MgScCu2 (Fm-3m), +1% biaxial strain in the (111) plane | OFR2 | average DOS within approximately ±0.2 eV of the Fermi level 0.655 states/eV per atom | mean Fermi speed 5.127 10⁵ m/s | total energy per atom referenced to zero strain 1.339 meV/atom | mean in-plane stress σ∥ (positive = tensile) 1.823 GPa
Ti3Te (Pm-3m) | r2SCAN | average DOS within approximately ±0.2 eV of the Fermi level 1.228 states/eV per atom | free-carrier plasma energy averaged over all directions 4.051 eV | ρ0λ averaged over transport directions 9.836 10⁻¹⁶ Ω m²
TaC2 (P6/mmm) | LDA | average DOS within approximately ±0.2 eV of the Fermi level 0.457 states/eV per atom | mean Fermi speed 7.725 10⁵ m/s
CrNi2 (Immm), constrained to the MoNi2 lattice | r²SCAN-L | average DOS within approximately ±0.2 eV of the Fermi level 1.132 states/eV per atom | mean Fermi speed 2.397 10⁵ m/s